dissociation of an isolated SiH2FBr molecule into SiHFBr and H⁻ upon capture of a free electron
functional: B2GP-PLYP-D3(BJ)//ωB97X-D3(BJ)
remark: not checked against measurements
thermochemical threshold energy at 0 K: 3.34 eV

gas-phase ion-pair formation e⁻ + Ta(OMe)5 → Ta(OMe)4⁺ + OCH3⁻ + e⁻
functional: B2GP-PLYP-D3(BJ)//ωB97X-D3(BJ)
remark: not checked against measurements
thermochemical threshold energy at 0 K: 7.37 eV

the gas-phase dissociative ionization e⁻ + SiMe3(dmae) → SiMe2(dmae)⁺ + CH3 + 2 e⁻, dmae: 2-dimethylaminoethoxo
functional: r2SCAN-D4//ωB97X-D3(BJ)
remark: not checked against measurements
thermochemical threshold energy at 0 K: 7.56 eV

gas-phase dissociative ionization e⁻ + MeCN → CN + CH3⁺ + 2 e⁻, parent molecule: acetonitrile
functional: CCSD(T)//ωB97X-D3(BJ)
thermochemical threshold energy at 0 K: 15.01 eV

gas-phase ion-pair formation e⁻ + PMe2(OtBu) → PMe(OtBu)⁺ + CH3⁻ + e⁻
functional: ωB97M-V//ωB97X-D3(BJ)
remark: not checked against measurements
thermochemical threshold energy at 0 K: 9.68 eV

dissociation of an isolated TaH2F3 molecule into TaHF3 and H⁻ upon capture of a free electron
functional: CCSD(T)//ωB97X-D3(BJ)
remark: not checked against measurements
thermochemical threshold energy at 0 K: 2.11 eV

gas-phase dissociative electron attachment e⁻ + ZnMe(hmds) → Zn(hmds) + CH3⁻, hmds: bis(trimethylsilyl)amido
functional: r2SCAN-D4//ωB97X-D3(BJ)
remark: not checked against measurements
thermochemical threshold energy at 0 K: 3.20 eV

gas-phase ion-pair formation e⁻ + GaMe(CF3) → Ga(CF3)⁺ + CH3⁻ + e⁻
functional: CCSD(T)//ωB97X-D3(BJ)
remark: not checked against measurements
thermochemical threshold energy at 0 K: 9.84 eV

gas-phase dissociative ionization e⁻ + NEt → CH3CHN + H⁺ + 2 e⁻, parent molecule: ethylnitrene
functional: PBE0-D3(BJ)//ωB97X-D3(BJ)
remark: not checked against measurements
thermochemical threshold energy at 0 K: 14.96 eV

gas-phase dissociative electron attachment e⁻ + ZnMe(iPr) → Zn(iPr)⁻ + CH3
functional: r2SCAN-D4//ωB97X-D3(BJ)
remark: not checked against measurements
thermochemical threshold energy at 0 K: 2.07 eV

gas-phase dissociative electron attachment e⁻ + PbMe4 → PbMe3 + CH3⁻
functional: CCSD(T)//ωB97X-D3(BJ)
remark: not checked against measurements
thermochemical threshold energy at 0 K: 2.42 eV

gas-phase dissociative electron attachment e⁻ + SiMe3(NC4H8) → SiMe3 + NC4H8⁻, ligand: pyrrolidino
functional: r2SCAN-D4//ωB97X-D3(BJ)
remark: not checked against measurements
thermochemical threshold energy at 0 K: 3.22 eV

gas-phase DEA reaction RhI2 + e⁻ → RhI⁻ + I
functional: ωB97M-V//ωB97X-D3(BJ)
remark: not checked against measurements; a ground state's spin is unsure
thermochemical threshold energy at 0 K: 0.08 eV

gas-phase dissociative ionization e⁻ + TiCl3(OEt) → TiCl2(OEt) + Cl⁺ + 2 e⁻
functional: PBE0-D3(BJ)//ωB97X-D3(BJ)
remark: not checked against measurements
thermochemical threshold energy at 0 K: 16.94 eV

gas-phase DEA reaction ZrFCl + e⁻ → ZrCl⁻ + F
functional: ωB97M-V//ωB97X-D3(BJ)
remark: not checked against measurements
thermochemical threshold energy at 0 K: 5.70 eV

dissociative ionization of gas-phase AuCl(C2H4) by electron impact to give Au(C2H4)⁺ + Cl + 2e⁻
functional: r2SCAN-D4//ωB97X-D3(BJ)
remark: not checked against measurements
thermochemical threshold energy at 0 K: 11.51 eV